Simulation summary

transition-state theory on r2SCAN+rVV10 gives a single Ag atom adsorbed on monolayer 1T-PtS₂ (remark: this method missed its lab check on barriers; may depend on the cell and k-mesh) a hop frequency per pathway in the easiest direction at 25 °C of 3.3e+08 s⁻¹, a hop frequency per pathway in the easiest direction at 100 °C of 1.8e+09 s⁻¹, a hop frequency per pathway in the easiest direction at 250 °C of 1.2e+10 s⁻¹ and a hop frequency per pathway in the easiest direction at 400 °C of 3.5e+10 s⁻¹.
RPBE on r2SCAN geometries gives the recoil ejection of Cu from the surface of clean Cu(111) + 13.7 O/nm² (Cu launched straight out along the surface normal, 4×Cu-Cu + 2×Cu-O bonds, 0.93 Å under the highest atom, A = 0.66 nm², T = 0 K) (remark: the same calculation in r2SCAN missed its lab check on differences between elements' cohesive energies; may be of another electronic state than r2SCAN's) an unrelaxed removal energy of neutral Cu (all atoms fixed) of 3.67 eV.
r2SCAN on HSE06 geometries predicts that Al on Ge's site next to Si on Ge's site in rutile GeO2 in P42/mnm (charge 0, spin 1/2, about Cs symmetry, nucleus: O with 1 Si at 1.94 Å, 1 Al at 2.01 Å and 1 Ge at 2.02 Å, with the most spin) has a ¹⁷O quadrupole coupling constant of -5.06 MHz and a ∫(ρ↑ − ρ↓) dV over the atom's Voronoi cell of 0.532 electrons.
r2SCAN+rVV10 gives Al_3 on β-Si₃N₄(101̄0) (4.5 NH₂ nm⁻² and 4.5 NH nm⁻²) (most stable three-dimensional or standing geometry) (remark: an atom lies within the surface) a minimum Al–Al distance within the cluster of 2.47 Å, a min. distance to a surface nitrogen atom of 2.04 Å, a net spin magnetisation of the cluster by Hirshfeld partitioning of 0.8 μ_B and an energy to detach the cluster from the support with its shape held frozen (positive if bound) of 2.42 eV.